Computed values

When a freestanding (101)-oriented tetragonal ZrO2 (P42/nmc) thin film with a thickness of 2 cation layers (indexed in a 3.6 × 3.6 × 5.2 Å basis, double-sided H2O adsorption, 4 per side per 45 Å² cell) is calculated with r2SCAN+rVV10 (remark: not checked against measurements), the mean bond length of surface oxygen with 3 cation neighbours is 2.12 Å, the average q_Bader of surface O bound to 3 cations is -1.30 e, the mean bond length of surface oxygen with 4 cation neighbours is 2.26 Å, the average q_Bader of surface O bound to 4 cations is -1.34 e, the mean d(M–OH) for surface OH bonded to 1 cation is 2.11 Å and the mean net Bader charge of OH attached to 1 cation at the surface is -0.70 e.

When a slab model of the orthorhombic Pca21 Hf0.5Zr0.5O2 (100) surface (free-standing, 6 cation layers) (polar axis: c, ordering: alternate Hf and Zr planes, adsorbate loading per face: 2 NH3 per 26 Å²) is calculated with r2SCAN+rVV10 (remark: not checked against measurements), the mean cation–O bond length for 3-coordinate O on the negatively polarized surface is 2.14 Å, the average net Bader charge of O with 3 cation neighbors at the P− surface is -1.34 e, the average bond length of OH coordinated to 2 cations on the negatively polarized surface is 2.18 Å and the mean atoms-in-molecules (AIM) charge of OH shared by 2 cations on the negatively poled face is -0.72 e.

When a slab model of the orthorhombic Pca21 HfO2 (001) surface (free-standing, 4 cation layers) (c-axis polarization, 2 H2O added to each side of the slab, in-plane cell area 26 Å²) is calculated with r2SCAN+rVV10 (remark: not checked against measurements; it may have no barrier to the lower form; only metastable), the mean cation–O bond length for 3-coordinate O on the negatively polarized surface is 2.07 Å, the average net Bader charge of O with 3 cation neighbors at the P− surface is -1.30 e, the average bond length of OH coordinated to 2 cations on the negatively polarized surface is 2.19 Å and the mean atoms-in-molecules (AIM) charge of OH shared by 2 cations on the negatively poled face is -0.69 e.